According to r2SCAN-D4/SMD//B3LYP-D4, NH3-mediated Si–N bond cleavage in the Si(NH2)3-N(SiH3)2 cluster model of SiN_x in water (extra explicit waters: 3, etchant: 1 M, mechanism: associative) (remark: this method missed its lab check; ωB97M-V's Si-N barriers are far below those from measured etch rates) has a largest free energy barrier at 25 °C measured from the reactants or any preceding minimum of 112.6 kJ mol⁻¹ and a log10 of the Eyring rate constant per bond (s⁻¹) at 25 °C and 1 M etchant of -6.9.

At the r2SCAN-D4/SMD//B3LYP-D4 level, the Si(OSiH3)3-CH3 + H2SO5 reaction in water (Si–C bond oxidation, low-k OSG cluster model) (3 further explicit waters, etchant at 1 mol/L, its parts already together, an alternative to the lowest path found, one-step oxidation) (remark: this method missed its lab check) shows a largest free energy barrier at 25 °C measured from the reactants or any preceding minimum of 130.3 kJ mol⁻¹.

According to ωB97M-V/SMD//B3LYP-D4, water attack facilitated by H3PO4(aq) on the SiN_x model cluster SiF3-NH2 with rupture of the Si–N bond (extra explicit waters: 3, etchant: 1 M, mechanism: associative) (remark: this method missed its lab check; ωB97M-V's Si-N barriers are far below those from measured etch rates) has an overall free-energy barrier ΔG‡ (25 °C, largest climb from the reactants or any earlier minimum, even an off-pathway one) of 66.3 kJ mol⁻¹ and a log10 of the Eyring rate constant per bond (s⁻¹) at 25 °C and 1 M etchant of 1.2.

According to r2SCAN-D4/SMD//B3LYP-D4, rupture of the silicon–carbon bond of the low-k organosilicate model compound SiF3-CH3 by the HF2⁻ anion in an aqueous medium (extra explicit waters: 2, etchant: 1 M, mechanism: associative) (remark: this method missed its lab check) has a largest free energy barrier at 25 °C measured from the reactants or any preceding minimum of 101.7 kJ mol⁻¹ and a log10 of the Eyring rate constant per bond (s⁻¹) at 25 °C and 1 M etchant of -5.0.